Relaxed structures from a DFT study of interstitial H near the interface of amorphous Al2O3 on amorphous SiO2

They can include metastable forms and reference structures, such as a clean host or a free molecule. Learned potentials proposed many of the starting structures, and made any amorphous part.

A periodic cell (Al52HO148Si35, charge -1), relaxed in r2SCAN:
236
Lattice="11 0 0 0 11 0 0 0 24.3453" pbc="T T T"
Al 1.976 9.183 0.031
Al 2.63 2.861 0.102
Al 5.526 1.026 0.243
O 1.043 2.086 0.229
Si 7.053 7.494 0.256
O 3.894 8.979 0.318
O 4.307 2.282 0.423
Si 8.815 5.245 0.352
O 3.072 6.136 0.361
Al 5.899 4.885 0.584
Al 10.581 2.945 0.762
O 2.326 10.809 0.78
Al 0.598 0.511 1.015
O 9.804 1.413 1.149
O 7.576 4.426 1.051
O 6.023 6.593 1.179
Al 9.835 7.794 1.212
O 8.079 8.364 1.213
O 9.473 6.077 1.618
O 1.726 8.25 1.56
Al 3.778 10.249 1.667
O 2.707 3.482 1.78
O 5.134 0.354 1.869
Al 2.357 6.594 1.86
O 5.382 4.215 2.106
Al 4.296 2.862 2.188
Al 8.554 1.237 2.394
O 10.912 3.589 2.369
O 10.45 8.57 2.607
O 0.523 0.001 2.726
O 7.121 2.331 2.688
O 1.175 5.614 2.736
O 7.538 10.837 2.717
Al 7.405 9.116 2.829
Al 7.11 4.138 2.907
Al 10.31 5.193 2.925
Al 5.392 6.822 2.919
O 5.801 8.492 2.919
Al 1.167 9.337 2.925
Al 1.576 3.76 3.086
O 3.619 6.608 3.201
O 2.993 9.908 3.194
Al 6.145 1.005 3.556
O 8.714 4.4 3.649
O 4.522 2.127 3.786
O 9.486 1.353 3.867
O 1.677 2.094 3.89
O 6.34 5.66 3.94
O 8.346 8.335 4.085
Al 0.205 1.174 4.165
O 10.162 6.232 4.313
Al 10.164 7.975 4.323
O 2.664 4.183 4.447
O 0.927 8.577 4.518
Al 3.787 10.322 4.679
O 5.468 10.724 4.677
Al 3.028 5.841 4.751
Al 3.124 2.415 4.979
O 7.177 1.421 5.116
Al 9.046 5.123 5.296
Al 8.911 2.08 5.4
O 10.68 2.774 5.473
O 2.92 0.565 5.612
O 3.517 8.821 5.612
O 0.143 10.932 5.552
O 4.373 5.714 5.829
Al 6.175 5.931 5.768
Al 7.863 8.164 5.795
Al 1.836 8.337 5.96
Al 6.588 0.067 6.09
O 8.284 3.613 6.12
O 7.988 6.346 6.052
O 1.933 6.593 6.06
O 6.085 7.725 6.177
O 9.828 8.25 6.179
O 7.958 9.921 6.163
Al 9.654 10.342 6.504
Al 1.54 0.143 6.608
O 10.271 5.302 6.634
O 3.482 2.972 6.697
Al 4.748 8.639 6.831
O 9.218 1.099 6.89
Al 10.847 3.684 6.936
O 6.039 4.583 7.053
O 5.627 10.115 7.23
Al 7.041 3.157 7.256
Al 4.275 4.551 7.271
H 6.266 1.715 7.366
O 1.663 9.492 7.353
Al 9.743 6.777 7.528
O 1.409 4.134 7.614
Al 1.708 5.85 7.695
O 1.199 1.41 7.757
Al 2.427 2.784 8.243
O 10.15 10.375 8.233
O 3.385 5.817 8.304
Al 10.414 1.224 8.363
O 10.059 3.012 8.406
O 0.384 6.854 8.396
O 8.747 8.052 8.503
O 4.022 8.79 8.48
O 8.711 5.638 8.727
O 7.336 3.327 9.043
O 4.196 3.616 9.002
Al 2.43 9.367 8.986
Al 5.72 9.62 8.961
Al 8.929 9.626 9.251
O 7.33 10.358 9.346
Al 8.979 4.009 9.368
Al 7.72 6.944 9.382
O 6.208 7.895 9.597
O 5.05 0.102 9.722
Al 5.775 3.628 9.867
O 1.881 2.701 9.951
O 2.415 10.832 9.963
Al 3.633 5.29 10.097
O 10.792 0.97 10.214
O 1.689 5.4 10.224
Al 0.634 6.826 10.163
O 1.852 8.17 10.239
O 5.564 5.274 10.391
Al 6.652 0.612 10.525
Al 1.546 1.2 10.805
O 9.793 4.12 10.913
O 9.477 9.811 10.879
O 8.265 1.188 10.974
O 5.88 2.374 11.132
O 7.755 6.687 11.117
O 3.95 6.843 11.067
Al 4.002 10.795 11.098
Si 9.616 0.358 11.245
Al 5.81 6.947 11.174
O 10.299 7.203 11.154
Al 1.469 3.916 11.3
Si 2.874 7.945 11.569
O 3.293 4.112 11.69
O 3.63 9.286 11.85
O 5.785 10.873 11.95
O 3.076 0.955 12.066
Si 9.032 7.03 12.117
O 0.914 2.307 12.21
O 7.582 3.944 12.243
Si 9.165 4.253 12.402
Si 6.423 2.927 12.613
O 0.886 4.869 12.678
O 1.952 7.331 12.727
O 5.974 7.743 12.741
O 10.15 0.572 12.762
O 9.247 5.723 13.046
O 8.55 8.204 13.12
Si 10.76 1.967 13.333
O 5.302 3.841 13.344
Si 3.696 4.008 13.275
O 9.703 3.155 13.428
Si 6.077 0.205 13.504
O 6.844 1.652 13.525
Si 1.639 5.953 13.562
Si 3.235 1.092 13.694
Si 7.048 8.363 13.759
O 3.104 2.674 14.013
O 3.087 5.309 14.036
O 6.869 9.963 14.123
O 4.641 0.476 14.195
O 2.129 0.201 14.45
O 0.715 6.415 14.784
O 0.154 1.738 14.879
O 6.981 7.63 15.206
Si 1.066 0.622 15.594
O 0.247 10.341 16.086
Si 0.043 6.488 16.227
O 9.88 5.377 16.46
O 10.393 7.951 16.484
O 1.822 1.265 16.848
Si 6.895 7.782 16.805
Si 10.74 9.332 17.239
O 7.172 9.37 17.173
O 1.214 6.253 17.303
O 5.45 7.28 17.321
O 7.847 6.67 17.498
O 8.161 1.159 17.573
O 1.839 3.715 17.702
Si 8.894 5.478 17.753
O 8.243 3.974 17.984
O 3.271 8.361 17.966
O 9.492 9.97 18.017
Si 7.997 10.537 17.985
Si 1.976 2.18 18.148
Si 1.939 5.218 18.287
O 3.48 5.706 18.342
Si 4.265 7.139 18.378
O 0.797 9.081 18.414
Si 8.102 2.464 18.607
O 3.442 1.929 18.796
O 9.789 6.062 18.985
Si 2.26 9.02 19.036
O 0.899 1.704 19.286
O 6.692 2.215 19.399
O 2.726 10.5 19.414
O 7.291 10.621 19.439
O 1.15 5.187 19.712
O 9.236 2.345 19.781
O 4.728 7.311 19.932
Si 3.47 0.807 19.971
Si 6.494 0.806 20.206
O 4.953 0.426 20.333
Si 10.71 5.699 20.272
O 2.307 8.072 20.345
Si 0.99 1.428 20.901
O 9.76 4.643 21.025
Si 3.645 7.578 21.138
O 2.589 1.38 21.228
Si 9.646 3.073 21.188
O 0.009 6.783 21.397
O 0.368 0.053 21.47
O 0.123 2.569 21.63
O 6.989 0.861 21.706
O 3.364 6.27 22.008
O 4.245 8.792 22.018
O 10.044 8.995 22.152
O 8.546 2.796 22.33
Si 0.074 7.813 22.619
Si 10.438 10.458 22.662
Si 7.943 1.393 22.867
O 1.568 8.361 22.914
O 9.158 0.35 22.959
O 2.59 4.035 23.209
Si 3.496 5.358 23.347
Si 4.898 9.282 23.39
O 5.114 10.845 23.418
O 5.068 4.93 23.468
O 6.286 8.45 23.6
O 7.963 6.362 23.834
O 10.508 7.33 24.05
O 0.182 10.27 24.124
O 7.138 1.56 24.238
O 9.901 4.23 24.158

A periodic cell (Al52HO148Si35, charge -1), relaxed in r2SCAN:
236
Lattice="11 0 0 0 11 0 0 0 24.3453" pbc="T T T"
Al 2.378 8.445 0.043
Al 5.335 0.989 0.136
Al 2.483 2.908 0.137
O 2.872 6.335 0.192
Si 7.125 7.41 0.221
O 4.19 8.695 0.335
O 1.029 1.948 0.361
Si 8.885 5.145 0.403
O 4.056 2.152 0.491
Al 5.981 4.809 0.576
O 2.406 10.3 0.606
Al 0.895 0.212 0.779
Al 10.495 2.798 0.849
O 7.633 4.341 1.118
O 9.405 1.536 1.171
O 6.068 6.539 1.157
Al 9.837 7.762 1.236
O 8.088 8.329 1.193
O 9.527 6.039 1.631
Al 3.859 9.963 1.647
O 5.119 0.191 1.738
O 1.882 8.014 1.693
O 2.622 3.692 1.757
Al 2.378 6.324 1.925
O 5.415 4.092 2.055
Al 4.15 2.934 2.178
O 10.894 3.539 2.393
O 0.608 10.855 2.512
Al 8.491 1.27 2.582
O 10.535 8.513 2.601
O 7.474 10.836 2.748
Al 7.403 9.095 2.806
O 1.169 5.532 2.895
Al 5.426 6.793 2.901
O 5.765 8.496 2.869
Al 1.254 9.185 2.897
Al 7.113 4.109 2.994
Al 10.302 5.147 2.979
O 7.058 2.272 3.095
Al 1.496 3.68 3.182
O 3.681 6.438 3.176
O 3.049 9.863 3.198
Al 5.905 0.858 3.273
O 4.385 1.986 3.633
O 8.738 4.409 3.665
Al 0.296 0.859 3.946
O 1.633 1.991 3.867
O 6.338 5.607 3.893
O 8.368 8.195 3.942
O 9.588 1.392 3.964
O 10.21 6.236 4.339
Al 10.192 7.968 4.333
O 2.729 4.069 4.428
O 0.978 8.539 4.537
Al 3.816 10.312 4.712
O 5.492 10.841 4.686
Al 3.042 5.743 4.78
Al 3.114 2.326 4.998
Al 9.128 5.173 5.343
O 10.884 3.288 5.436
Al 9.421 2.337 5.455
O 0.174 10.902 5.462
O 2.909 0.528 5.616
O 3.603 8.814 5.635
O 7.98 10.079 5.588
Al 6.222 5.919 5.738
Al 7.867 8.202 5.661
O 4.417 5.674 5.811
O 8.375 3.63 6.042
O 7.98 6.364 5.965
Al 1.919 8.323 5.97
O 2.023 6.582 6.114
O 6.093 7.73 6.052
O 9.741 8.32 6.171
Al 6.579 10.992 6.168
Al 1.488 0.123 6.62
O 6.57 1.636 6.573
Al 9.526 10.427 6.571
O 3.545 2.958 6.673
O 10.294 5.476 6.723
O 9.455 1.248 6.82
Al 4.799 8.557 6.9
Al 0.006 3.939 7.033
O 6.117 4.568 7.006
Al 7.12 3.132 7.145
Al 4.363 4.529 7.263
O 1.737 9.482 7.338
O 5.809 9.934 7.31
Al 9.828 6.918 7.608
O 1.308 1.5 7.695
O 1.582 4.245 7.676
H 8.252 10.285 7.705
Al 1.882 5.951 7.84
Al 2.542 2.805 8.245
O 10.448 10.505 8.187
Al 10.573 1.33 8.349
O 3.583 5.869 8.339
O 10.165 3.135 8.388
O 0.495 6.957 8.432
O 4.033 8.812 8.521
O 8.907 8.092 8.625
O 8.7 5.674 8.732
O 7.364 3.264 8.955
O 4.269 3.594 8.973
Al 2.439 9.413 9.005
Al 5.753 9.567 9.07
Al 8.974 9.792 9.109
Al 8.979 4.04 9.335
Al 7.803 7.015 9.418
O 6.203 7.789 9.554
O 5.079 0.131 9.726
O 7.301 10.164 9.72
Al 5.842 3.607 9.846
O 1.954 2.75 9.948
O 2.433 10.886 9.974
Al 3.735 5.321 10.133
O 10.845 1.141 10.2
O 1.77 5.467 10.173
Al 0.688 6.901 10.21
O 1.917 8.217 10.287
O 5.613 5.231 10.447
Al 6.678 0.588 10.608
O 9.659 9.913 10.734
Al 1.585 1.267 10.822
O 8.299 1.23 10.949
O 9.736 4.167 10.905
O 7.805 6.737 11.149
O 4.018 6.862 11.113
Al 4.02 10.852 11.105
Si 9.682 0.43 11.183
O 5.922 2.405 11.155
Al 5.882 6.927 11.197
O 10.362 7.247 11.215
Al 1.52 3.977 11.274
Si 2.951 7.983 11.599
O 3.316 4.154 11.709
O 3.702 9.328 11.853
O 5.737 10.955 12.015
O 3.078 0.983 12.097
Si 9.077 7.087 12.15
O 0.954 2.395 12.213
O 7.57 4.008 12.316
Si 9.155 4.309 12.408
Si 6.421 2.97 12.644
O 0.899 4.974 12.602
O 10.2 0.631 12.713
O 2.026 7.392 12.771
O 6.026 7.763 12.76
O 9.264 5.771 13.073
O 8.592 8.278 13.134
Si 10.782 2.024 13.309
Si 3.684 4.028 13.305
O 9.731 3.213 13.418
O 5.286 3.86 13.386
Si 6.06 0.262 13.561
O 6.842 1.699 13.568
Si 1.642 6.006 13.555
Si 3.224 1.112 13.728
Si 7.086 8.42 13.771
O 3.082 2.695 14.037
O 3.054 5.317 14.067
O 6.873 10.015 14.142
O 4.629 0.521 14.27
O 2.11 0.206 14.461
O 0.678 6.448 14.76
O 0.143 1.764 14.861
O 7.043 7.714 15.236
Si 1.037 0.647 15.59
O 0.205 10.394 16.138
Si 10.977 6.539 16.188
O 9.804 5.442 16.437
O 10.321 8.003 16.434
O 1.809 1.31 16.825
Si 6.864 7.838 16.826
O 5.395 7.29 17.233
Si 10.67 9.352 17.247
O 1.131 6.304 17.288
O 7.085 9.417 17.282
O 8.155 1.189 17.597
O 7.793 6.729 17.556
O 1.701 3.757 17.667
Si 8.846 5.529 17.75
O 3.207 8.341 17.912
O 8.203 4.02 17.956
Si 1.857 2.23 18.125
O 9.432 9.975 18.058
Si 7.951 10.587 18.061
Si 1.851 5.253 18.253
O 3.41 5.7 18.272
Si 4.214 7.122 18.288
O 0.714 9.005 18.416
Si 8.014 2.523 18.585
O 3.291 2.012 18.852
O 9.75 6.078 18.989
Si 2.199 9.001 18.982
O 0.739 1.731 19.214
O 6.524 2.291 19.22
O 2.62 10.513 19.265
O 7.264 10.761 19.53
O 1.109 5.236 19.706
O 4.71 7.273 19.841
Si 3.322 0.793 19.923
O 9.053 2.424 19.851
Si 6.333 0.953 20.142
O 4.827 0.417 20.224
Si 10.668 5.741 20.284
O 2.317 8.101 20.325
Si 0.793 1.404 20.82
O 9.714 4.702 21.066
Si 3.649 7.523 21.055
O 2.381 1.234 21.192
Si 9.572 3.133 21.232
O 10.968 0.111 21.297
O 10.987 6.831 21.397
O 6.649 1.326 21.647
O 0.069 2.617 21.596
O 3.36 6.196 21.913
O 4.28 8.648 22.026
O 9.921 8.977 22.134
O 8.551 2.838 22.442
Si 0.018 7.877 22.619
Si 10.114 10.514 22.559
O 8.684 0.231 22.753
Si 7.71 1.51 22.835
O 1.531 8.37 22.906
O 2.481 4.063 23.235
Si 3.418 5.363 23.299
Si 5.048 9.144 23.329
O 5.145 10.715 23.355
O 6.451 8.336 23.463
O 4.953 4.909 23.581
O 8.009 6.228 23.854
O 10.858 10.51 23.973
O 10.513 7.373 24.067
O 6.853 1.739 24.177
O 9.999 4.167 24.213

A periodic cell (Al52HO148Si35, charge +1), relaxed in r2SCAN:
236
Lattice="11 0 0 0 11 0 0 0 24.3453" pbc="T T T"
Al 2.095 9.003 0.003
Al 2.507 2.831 0.082
Al 5.48 1.077 0.184
O 0.93 2.041 0.207
Si 7.032 7.502 0.246
O 3.937 8.993 0.292
O 4.173 2.237 0.422
Si 8.784 5.265 0.409
O 3.056 6.085 0.376
Al 5.862 4.884 0.579
O 2.178 10.683 0.681
Al 10.49 2.932 0.761
Al 0.452 0.433 0.887
O 7.533 4.454 1.112
O 9.699 1.412 1.178
O 5.971 6.611 1.155
Al 9.823 7.791 1.168
O 8.067 8.379 1.202
O 1.755 8.166 1.546
Al 3.711 10.317 1.572
O 9.416 6.104 1.692
O 5.108 0.364 1.821
O 2.558 3.399 1.799
Al 2.317 6.504 1.868
O 5.304 4.191 2.083
Al 4.183 2.869 2.164
Al 8.491 1.288 2.445
O 10.806 3.586 2.385
O 10.479 8.511 2.577
O 0.452 10.944 2.643
O 7.065 2.359 2.793
O 1.122 5.589 2.803
Al 7.421 9.126 2.787
Al 1.173 9.29 2.838
O 7.513 10.863 2.786
Al 7.031 4.184 2.937
Al 5.341 6.835 2.885
Al 10.221 5.181 2.993
O 5.845 8.469 2.966
Al 1.451 3.731 3.117
O 2.944 9.956 3.113
O 3.576 6.601 3.204
Al 6.031 1.011 3.502
O 4.394 2.077 3.749
O 8.626 4.413 3.729
O 6.253 5.665 3.913
Al 0.12 0.998 4.026
O 9.437 1.46 3.953
O 1.439 2.127 4.085
O 8.407 8.37 4.063
Al 10.198 7.952 4.28
O 2.628 4.144 4.406
O 10.188 6.204 4.445
O 0.934 8.621 4.486
Al 3.717 10.331 4.61
O 5.409 10.66 4.571
Al 2.96 5.804 4.719
Al 3.041 2.433 4.995
O 7.039 1.417 5.237
Al 8.684 2.326 5.353
Al 9.096 5.064 5.41
O 2.904 0.579 5.588
O 10.243 3.379 5.62
O 3.457 8.859 5.588
O 0.082 10.994 5.569
Al 6.09 5.966 5.729
Al 7.72 8.116 5.665
O 4.317 5.614 5.783
Al 6.539 10.901 5.913
O 7.903 6.37 5.975
Al 1.8 8.356 5.954
O 1.892 6.601 6.078
O 5.973 7.772 6.059
O 7.94 3.755 6.2
O 9.984 8.382 6.193
O 7.95 9.843 6.16
Al 9.656 10.283 6.462
Al 1.532 0.182 6.58
O 3.396 3.033 6.715
O 9.145 1.145 6.779
Al 4.688 8.685 6.802
O 10.021 5.484 7.021
Al 10.628 3.848 7.247
O 5.604 10.149 7.186
Al 4.235 4.604 7.304
H 8.378 1.181 7.368
O 5.955 5.031 7.369
O 1.644 9.548 7.36
Al 10.014 7.15 7.495
O 1.274 4.195 7.73
Al 1.717 5.897 7.748
O 1.178 1.436 7.752
Al 7.403 4.205 7.753
O 10.03 10.433 8.236
Al 2.381 2.855 8.288
O 3.364 5.854 8.34
O 0.526 7.055 8.444
O 4.029 8.816 8.47
Al 10.578 1.18 8.554
O 9.871 2.848 8.576
O 8.827 7.884 8.63
Al 5.727 9.624 8.932
O 7.058 2.964 9.003
O 4.05 3.602 9.005
O 8.249 5.113 9.033
Al 2.451 9.418 9.001
O 7.343 10.419 9.23
Al 8.867 9.567 9.285
Al 7.68 6.757 9.415
O 6.26 7.9 9.583
O 5.085 0.144 9.67
Al 8.736 3.373 9.931
Al 5.589 3.572 9.863
O 1.773 2.721 9.986
O 2.489 10.887 9.969
Al 3.585 5.343 10.159
Al 0.683 6.927 10.246
O 10.935 0.845 10.309
O 1.662 5.463 10.26
O 1.889 8.271 10.311
Al 6.686 0.727 10.385
O 5.519 5.247 10.394
O 8.433 1.434 10.639
Al 1.664 1.228 10.918
O 9.303 9.902 10.921
O 10.088 3.969 11.023
O 5.862 2.375 11.145
O 3.972 6.9 11.092
Al 4.096 10.837 11.093
Si 9.627 0.424 11.239
O 7.737 6.695 11.165
Al 5.821 6.975 11.216
O 10.274 7.234 11.159
Al 1.326 3.952 11.31
Si 2.925 8.021 11.629
O 3.274 4.137 11.662
O 7.821 3.795 11.925
O 3.717 9.349 11.883
O 5.969 10.923 11.863
O 3.183 1.025 12.044
Si 9.017 7.049 12.147
O 0.936 2.26 12.324
Si 6.521 2.992 12.537
Si 9.363 4.25 12.469
O 0.889 4.908 12.735
O 1.968 7.37 12.738
O 9.958 0.684 12.781
O 6.001 7.784 12.777
O 9.234 5.721 13.051
O 5.446 4 13.203
Si 3.798 4.077 13.218
O 8.574 8.202 13.17
Si 6.204 0.26 13.44
O 6.957 1.729 13.45
Si 10.758 1.952 13.437
O 9.758 3.201 13.594
Si 1.693 5.986 13.6
Si 3.343 1.148 13.687
Si 7.072 8.403 13.815
O 3.294 2.734 13.992
O 3.175 5.364 13.982
O 4.759 0.51 14.108
O 6.965 10.026 14.095
O 2.218 0.248 14.394
O 0.797 6.427 14.836
O 0.158 1.614 14.942
O 6.981 7.725 15.275
Si 1.175 0.55 15.608
O 0.4 10.25 16.102
Si 0.086 6.455 16.274
O 9.895 5.367 16.448
O 10.438 7.917 16.518
O 1.99 1.22 16.799
Si 6.899 7.782 16.893
Si 10.777 9.304 17.264
O 1.23 6.146 17.351
O 5.474 7.171 17.352
O 7.132 9.355 17.351
O 7.902 6.68 17.521
O 8.184 1.141 17.576
O 1.726 3.589 17.762
Si 8.92 5.456 17.756
O 8.263 3.957 17.94
O 3.194 8.097 17.897
O 9.513 9.972 17.98
Si 8.02 10.548 18.076
Si 1.953 2.055 18.169
Si 1.931 5.088 18.332
O 3.501 5.51 18.354
Si 4.257 6.961 18.366
O 0.793 9.046 18.471
Si 8.082 2.466 18.58
O 3.373 1.905 18.931
O 9.813 5.967 19.016
Si 2.297 8.901 18.963
O 2.943 10.351 19.141
O 0.844 1.379 19.173
O 6.606 2.254 19.244
O 7.397 10.743 19.575
O 9.153 2.337 19.822
O 1.168 5.105 19.766
Si 3.464 0.635 19.94
O 4.704 7.206 19.92
Si 6.459 0.933 20.192
O 4.969 0.382 20.342
Si 10.72 5.605 20.314
O 2.322 8.073 20.351
Si 0.888 1.209 20.81
O 9.755 4.575 21.105
Si 3.647 7.539 21.121
O 2.447 0.919 21.195
Si 9.757 2.989 21.194
O 0.317 2.592 21.395
O 0.056 6.696 21.422
O 10.94 0.083 21.468
O 6.821 1.373 21.677
O 3.337 6.27 22.042
O 4.255 8.763 21.998
O 9.928 8.833 22.124
O 8.96 2.505 22.513
Si 0.039 7.752 22.611
Si 10.092 10.338 22.64
Si 7.869 1.37 22.878
O 1.504 8.384 22.889
O 8.626 10.95 22.887
O 2.523 4.018 23.211
Si 3.463 5.315 23.34
Si 4.933 9.293 23.335
O 5.139 10.857 23.376
O 5.03 4.869 23.467
O 6.306 8.46 23.571
O 7.945 6.361 23.862
O 10.531 7.241 24.064
O 10.819 10.265 24.101
O 9.867 4.268 24.208
O 7.08 1.667 24.255

A periodic cell (Al52HO148Si35, net moment 1 μB), relaxed in r2SCAN:
236
Lattice="11 0 0 0 11 0 0 0 24.3453" pbc="T T T"
Al 2.423 8.437 0.004
Al 5.391 0.994 0.111
Al 2.535 2.904 0.116
O 2.92 6.334 0.163
Si 7.183 7.394 0.206
O 4.232 8.697 0.312
O 1.083 1.948 0.355
Si 8.96 5.143 0.381
O 4.091 2.129 0.481
Al 6.055 4.777 0.54
O 2.434 10.303 0.569
Al 0.929 0.216 0.76
Al 10.567 2.809 0.846
O 7.714 4.333 1.107
O 6.13 6.51 1.134
O 9.477 1.552 1.182
Al 9.915 7.752 1.188
O 8.157 8.3 1.19
O 9.599 6.033 1.621
Al 3.9 9.997 1.58
O 5.19 0.197 1.724
O 1.937 8.014 1.666
O 2.685 3.686 1.752
Al 2.441 6.329 1.893
O 5.498 4.04 2.018
Al 4.212 2.912 2.155
O 10.983 3.557 2.393
O 0.674 10.877 2.515
Al 8.56 1.258 2.573
O 10.6 8.51 2.556
O 5.854 8.483 2.821
Al 7.473 9.091 2.762
O 7.543 10.832 2.77
O 1.259 5.559 2.947
Al 5.492 6.791 2.861
Al 1.319 9.197 2.855
Al 7.183 4.082 2.954
Al 10.361 5.15 2.977
O 7.138 2.254 3.124
O 3.751 6.451 3.131
O 3.103 9.916 3.137
Al 1.583 3.707 3.185
Al 5.975 0.844 3.26
O 4.449 1.975 3.63
O 8.802 4.378 3.66
O 6.392 5.569 3.85
O 1.677 2.037 3.945
Al 0.378 0.863 3.951
O 9.656 1.333 3.971
O 8.477 8.403 4.013
O 10.204 6.261 4.316
Al 10.269 7.99 4.294
O 2.858 4.105 4.411
O 1.012 8.589 4.508
Al 3.05 5.812 4.723
Al 3.874 10.315 4.656
O 5.574 10.814 4.685
Al 3.196 2.368 5.002
Al 9.181 5.144 5.336
Al 9.416 2.353 5.402
O 10.829 3.364 5.429
O 3.569 8.78 5.463
O 0.299 10.892 5.505
O 3.039 0.555 5.616
Al 6.274 5.904 5.645
O 6.195 7.753 5.701
Al 7.955 8.182 5.696
O 4.413 5.923 5.832
O 8.31 3.587 6.006
O 8.033 6.347 6.008
Al 1.927 8.352 5.966
O 1.961 6.596 6.051
O 7.957 9.987 6.144
O 9.862 8.347 6.158
Al 6.437 10.886 6.279
Al 9.693 10.404 6.448
Al 1.653 0.177 6.627
Al 4.773 8.175 6.599
O 9.486 1.213 6.725
O 3.508 3.014 6.688
O 10.318 5.49 6.721
O 6.482 1.53 6.765
O 6.019 4.527 6.868
Al 7.059 3.123 7.128
Al 10.957 3.929 7.063
Al 4.284 4.642 7.263
O 5.478 9.739 7.254
O 1.88 9.537 7.399
Al 9.821 6.916 7.614
O 1.253 1.481 7.717
O 1.522 4.275 7.693
Al 1.802 5.998 7.77
O 10.043 10.468 8.207
Al 10.48 1.304 8.345
H 5.622 1.354 8.274
Al 2.481 2.869 8.291
O 3.481 5.974 8.325
O 10.089 3.098 8.387
O 0.467 7.01 8.443
O 8.704 8.115 8.505
O 8.804 5.669 8.735
O 7.297 3.374 8.902
O 4.058 3.74 8.977
Al 5.76 9.267 8.953
Al 2.509 9.47 9.111
O 5.437 1.515 9.223
Al 8.803 9.721 9.221
Al 8.914 4.012 9.364
Al 7.796 6.901 9.403
O 7.107 10.339 9.359
O 6.198 7.647 9.521
O 4.222 9.649 9.637
Al 5.67 3.427 9.787
O 1.836 2.754 9.968
O 2.236 10.92 10.025
Al 3.668 5.319 10.121
O 10.759 1.046 10.178
O 1.728 5.45 10.226
Al 0.71 6.908 10.228
O 1.967 8.205 10.283
Al 6.612 0.849 10.406
O 5.536 5.143 10.401
O 8.252 1.289 10.776
O 9.372 9.9 10.83
Al 1.478 1.281 10.862
O 9.556 4.09 10.968
O 7.788 6.649 11.126
O 4.003 6.864 11.126
O 10.296 7.277 11.103
Al 3.809 10.627 11.134
Si 9.562 0.447 11.175
Al 5.855 6.764 11.205
O 5.933 2.545 11.284
Al 1.486 3.955 11.316
Si 2.916 7.938 11.683
O 5.588 10.998 11.656
O 3.265 4.125 11.765
O 2.988 0.954 12.045
Si 9.068 7.065 12.11
O 0.849 2.342 12.231
O 3.465 9.306 12.211
Si 9.097 4.311 12.503
O 7.5 4.128 12.625
O 0.792 4.865 12.648
O 10.021 0.654 12.707
O 1.876 7.238 12.674
O 5.998 7.629 12.73
Si 6.364 3.039 12.769
O 9.329 5.801 13.064
O 8.556 8.254 13.066
Si 5.961 0.231 13.282
Si 10.688 1.995 13.347
Si 3.597 3.986 13.37
O 6.786 1.622 13.463
O 9.683 3.213 13.504
O 5.191 3.839 13.545
Si 1.524 5.923 13.578
Si 3.138 1.058 13.674
Si 7.046 8.375 13.688
O 6.778 9.982 13.812
O 2.986 2.627 14.04
O 4.575 0.445 14.062
O 2.932 5.264 14.124
O 2.067 0.151 14.461
O 0.579 6.462 14.748
O 0.072 1.671 14.873
O 7.028 7.804 15.202
Si 1.017 0.599 15.608
Si 10.925 6.535 16.2
O 0.218 10.346 16.191
O 9.759 5.431 16.437
O 10.273 7.991 16.487
O 1.797 1.307 16.811
Si 6.844 7.88 16.797
O 5.365 7.336 17.173
O 1.116 6.289 17.251
Si 10.651 9.33 17.305
O 7.08 9.45 17.269
O 7.756 6.75 17.52
O 8.143 1.206 17.611
O 1.713 3.75 17.653
Si 8.796 5.541 17.744
O 3.182 8.356 17.905
O 8.147 4.04 17.961
Si 1.857 2.223 18.114
O 9.42 9.987 18.098
Si 7.942 10.606 18.073
Si 1.85 5.252 18.222
O 3.404 5.717 18.237
Si 4.204 7.14 18.246
O 0.687 8.968 18.479
Si 7.989 2.542 18.592
O 3.293 1.996 18.835
O 9.71 6.089 18.976
Si 2.19 8.997 19.001
O 0.74 1.734 19.212
O 6.507 2.299 19.24
O 2.6 10.513 19.288
O 7.249 10.768 19.542
O 1.097 5.248 19.669
O 9.046 2.462 19.847
O 4.739 7.275 19.791
Si 3.318 0.796 19.925
Si 6.323 0.959 20.156
Si 10.663 5.765 20.248
O 4.817 0.421 20.253
O 2.357 8.095 20.337
Si 0.798 1.415 20.818
Si 3.704 7.515 21.025
O 9.738 4.735 21.074
O 2.386 1.262 21.194
Si 9.578 3.165 21.221
O 0.001 0.111 21.319
O 0.002 6.88 21.334
O 0.062 2.622 21.593
O 6.656 1.333 21.662
O 3.424 6.188 21.89
O 4.347 8.629 22.007
O 9.921 8.986 22.162
O 8.552 2.886 22.436
Si 0.043 7.883 22.583
Si 10.132 10.524 22.572
O 8.719 0.273 22.761
Si 7.736 1.544 22.824
O 1.55 8.387 22.886
O 2.528 4.061 23.222
Si 3.473 5.355 23.272
Si 5.105 9.134 23.308
O 5.197 10.705 23.354
O 6.511 8.336 23.466
O 5.002 4.89 23.569
O 8.068 6.214 23.839
O 10.564 7.321 24.023
O 10.858 10.498 24.002
O 6.899 1.77 24.185
O 10.078 4.166 24.202
